DFT results

Within r2SCAN+rVV10, lithium protactinium nitride (LiPaN₂) (I4₁/amd, #141) (partner: Mg(0001)) is found to have a work of adhesion to Mg(0001) by r2SCAN+rVV10 of 0.89 J/m², a wetting ratio with Mg(0001) by r2SCAN+rVV10 of 0.63 and an energy of the interface with Mg(0001) by r2SCAN+rVV10 of 0.98 J/m².
CaY6Te8 (Fm-3m) was studied in r2SCAN+rVV10, where its work of adhesion to Mg(0001) by r2SCAN+rVV10 equals 0.75 J/m² and its wetting ratio with Mg(0001) by r2SCAN+rVV10 equals 0.53.
intermetallic HoPtAl (P-62m, #189) (partner: Mg(0001)) was studied in r2SCAN+rVV10, where its work of adhesion to Mg(0001) by r2SCAN+rVV10 equals 2.02 J/m².
Ta₆CN₂ (P-31c, #163) was studied in r2SCAN+rVV10, where its work of adhesion to Mg(0001) by r2SCAN+rVV10 equals 3.39 J/m².
magnesium tantalum nitride (Mg₂TaN₂) (P-3m1, #164) was studied in r2SCAN+rVV10, where its work of adhesion to Mg(0001) by r2SCAN+rVV10 equals 1.64 J/m² and its wetting ratio with Mg(0001) by r2SCAN+rVV10 equals 1.16.
HoMgPt (P-62m) (partner: Mg(0001)) was studied in r2SCAN+rVV10, where its work of adhesion to Mg(0001) by r2SCAN+rVV10 equals 1.81 J/m² and its wetting ratio with Mg(0001) by r2SCAN+rVV10 equals 1.28.
Within r2SCAN+rVV10, intermetallic MoAl₃ (Immm, #71) (partner: Mg(0001)) is found to have a work of adhesion to Mg(0001) by r2SCAN+rVV10 of 1.67 J/m², a wetting ratio with Mg(0001) by r2SCAN+rVV10 of 1.18 and an energy of the interface with Mg(0001) by r2SCAN+rVV10 of 0.41 J/m².
Within r2SCAN+rVV10, Y₅C₂Te₃ (P6₃/mmc, #194) (partner: Mg(0001)) is found to have a work of adhesion to Mg(0001) by r2SCAN+rVV10 of 1.56 J/m².
Ti4Co2O (Fd-3m) (partner: Mg(0001)) was studied in r2SCAN+rVV10, where its work of adhesion to Mg(0001) by r2SCAN+rVV10 equals 3.12 J/m².
Within r2SCAN+rVV10, L12 ErAl₃ (partner: Mg(0001)) is found to have a work of adhesion to Mg(0001) by r2SCAN+rVV10 of 1.93 J/m².
Within r2SCAN+rVV10, Sc2Mg2N (P-3m1) is found to have a work of adhesion to Mg(0001) by r2SCAN+rVV10 of 2.43 J/m² and a wetting ratio with Mg(0001) by r2SCAN+rVV10 of 1.72.
Within r2SCAN+rVV10, D022 TiAl₃ (partner: Mg(0001)) is found to have a work of adhesion to Mg(0001) by r2SCAN+rVV10 of 1.79 J/m², a wetting ratio with Mg(0001) by r2SCAN+rVV10 of 1.26 and an energy of the interface with Mg(0001) by r2SCAN+rVV10 of 0.72 J/m².